Computed values

ordered Mg0.5Hg0.5Se in P4/mmm, tetragonal was studied in TASK, where its DOS within ~0.4 eV of EF equals 0.202 states/eV per atom.